Computed values

Within r²SCAN, RaMnSbF [P4/nmm] (remark: not the ground state) is found to have a N(E) within ~0.2 eV of EF of 0.233 states/eV per atom, an electron spin polarization in an energy window around EF of -51.03 % and a largest single-site spin moment (m_max) of 4.532 μB.
Within DFT-LDA, Nb2S [P4/nmm] is found to have a N(E) within ~0.2 eV of EF of 0.673 states/eV per atom.
The (110) surface plane of ordered Hf0.8Zr0.2C [I4/m] (film 10.3 angstroms in thickness) was studied in HSE, where its N(E) within ~0.2 eV of EF equals 0.079 states/eV per atom.
A (001) film of Ag2Cu3Al (about 13 Å thick (on the ordered crystal's own axes), with Pt for the outermost Ag) was studied in WC, where its N(E) within ~0.2 eV of EF equals 0.373 states/eV per atom.
Within r²SCAN, the (001) surface plane of CoCu2 [P2/m] (film 6.2 angstroms in thickness) is found to have a N(E) within ~0.2 eV of EF of 0.492 states/eV per atom, an electron spin polarization in an energy window around EF of -32.00 % and a largest single-site spin moment (m_max) of 1.952 μB.
A (001)-cut slab of MgPd2As (around 8 Å in thickness, indices relative to the ordered structure's axes, outermost Mg exchanged for In) was studied in r²SCAN, where its N(E) within ~0.2 eV of EF equals 0.442 states/eV per atom.
Within vdW-DF3-opt1, the (11-20) surface plane of In3Se [R-3m] (film 9.8 angstroms in thickness) is found to have a N(E) within ~0.2 eV of EF of 0.416 states/eV per atom.
Within r2SCAN+SOC, the (100) surface plane of Pd2Au6Al [C2/m] (film 14.1 angstroms in thickness) is found to have a N(E) within ~0.2 eV of EF of 0.336 states/eV per atom.